{"compound": "Hf5C4N", "system": "(100) film, about 11 Å thick ({310} on the underlying cubic axes), with Si for the outermost C", "method": "r²SCAN", "density of electronic states g(E) within roughly 0.2 eV on either side of the Fermi level [states/eV per atom]": 0.173}
{"compound": "Cu2TeBr6", "space_group": "R-3", "method": "rVV10", "calculated minimum vertical band gap [eV]": 1.050}
{"compound": "RbKAlF5 (rubidium potassium aluminum fluoride)", "space_group": "Pmmm", "system": "Sr_{K}, 1 out of 4", "method": "PBEsol+D3(BJ)", "remark": "doubtful: it includes the strain energy of another functional's geometry", "substitutional energy [eV]": 1.08}
{"compound": "CaMg3CuSe5 (calcium magnesium copper selenide)", "space_group": "Imm2", "method": "r²SCAN", "average volume per atom [Å^3/atom]": 20.9}